DFT results

aqueous cleavage of the Si-C bond of Si(OH)3-CH2NH2 (a cluster model of a low-k film, as made or after a plasma) by F⁻, microsolvated by 3 extra waters, 1 mol/L etchant, associative route by DLPNO-CCSD(T)/CBS//B3LYP-D4 plus ωB97M-V/SMD solvation (remark: this method missed its lab check; the change with temperature is unreliable) => per-bond log10 TST rate (rate in s⁻¹) for 1 M etchant at T = 80 °C -5.5
the aqueous cleavage of the B-O bond of B(OH)2-OB(OH)2 (a cluster model of B2O3) by OH⁻, 3 further explicit waters, etchant at 1 mol/L, associative path by ωB97M-V/C-PCM//B3LYP-D4 (remark: this method missed its lab check; the change with temperature is unreliable) => per-bond log10 TST rate (rate in s⁻¹) for 1 M etchant at T = 80 °C 5.9